With PBEsol, we obtain for the (11-20) surface of Pt4Cu3Al3 [P3m1] (6.2 Å film) (remark: doubtful) a mean density of states in a window of roughly ±0.2 eV centred on EF of 0.424 states/eV per atom.

With BEEF-vdW, we obtain for Ag3O [P-31m] a mean density of states in a window of roughly ±0.4 eV centred on EF of 0.232 states/eV per atom.

Calculations on a cesium dopant on a barium site (CsBa) (next to 6 Ba, 3 Pt and 4 Si) in orthorhombic Ba2PtSi [Amm2] (1 of 16 replaced) with HSE06 yield a mean density of states in a window of roughly ±0.4 eV centred on EF of 0.427 states/eV per atom.

With PBEsol, we obtain for a neutral aluminum vacancy defect (VAl) (site 3 of 3) in orthorhombic Ti2AgAl3 [Amm2] (calculated in a cell of 36 atoms) a mean density of states in a window of roughly ±0.4 eV centred on EF of 0.693 states/eV per atom, a near-EF spin polarization of -0.95 %, a total magnetic moment per cell of 1.911 μB and a maximum site-projected spin moment of 0.314 μB.